sphalerite-type GaN with Be and Si occupying 4.17% and 4.17% of the cation sublattice, respectively, stress-free, one quasi-random Ga44Be2Si2N48 cell by r2SCAN+rVV10 => Q_Bader(Ga), mean 1.65 e, Q_Bader(Si), mean 3.14 e, Q_Bader(Be), mean 1.73 e, Q_Bader(N), mean -1.72 e
B1-phase GaN with Ca occupying 12.5% and Sn occupying 12.5% of cation sites, stress-free, one quasi-random Ga36Ca6Sn6N48 cell by r2SCAN+rVV10 => Q_Bader(Ga), mean 1.66 e, Q_Bader(Sn), mean 2.13 e, Q_Bader(Ca), mean 1.46 e, Q_Bader(N), mean -1.69 e
layered hexagonal (held flat) GaN with Mg on 16.7% of the cation sites and Ti on 16.7% of the cation sites, clamped to the wurtzite phase's (0001) plane at +2% biaxial strain, one quasi-random Ga32Mg8Ti8N48 cell by r2SCAN+rVV10 => Q_Bader(Ga), mean 1.70 e, Q_Bader(Mg), mean 1.71 e, Q_Bader(Ti), mean 2.05 e, Q_Bader(N), mean -1.76 e
sphalerite-type GaN with Be and Zr occupying 8.33% and 8.33% of the cation sublattice, respectively, stress-free, one quasi-random Ga40Be4Zr4N48 cell by r2SCAN+rVV10 => Q_Bader(Ga), mean 1.64 e, Q_Bader(Zr), mean 2.28 e, Q_Bader(Be), mean 1.73 e, Q_Bader(N), mean -1.70 e